When Rb2NaZnF6 (space group Fm-3m) is calculated with DFT (PBEsol), the longitudinal speed of sound in a polycrystal is 4.155 km/s, the transverse speed of sound in a polycrystal is 2.268 km/s and the elastic Debye temperature is 305.4 K.
When Mg2Ge2AsP3 (space group C2) is calculated with r2SCAN meta-GGA, the longitudinal speed of sound in a polycrystal is 5.858 km/s, the transverse speed of sound in a polycrystal is 3.190 km/s and the elastic Debye temperature is 374.7 K.
When TaNb3Cr8 (space group P-4m2) is calculated with DFT (PBEsol), the longitudinal speed of sound in a polycrystal is 6.202 km/s, the transverse speed of sound in a polycrystal is 2.820 km/s and the elastic Debye temperature is 397.6 K.
When Nb2MoCo (space group P4/mmm) is calculated with DFT (PBEsol), the longitudinal speed of sound in a polycrystal is 5.579 km/s, the transverse speed of sound in a polycrystal is 2.683 km/s and the elastic Debye temperature is 363.1 K.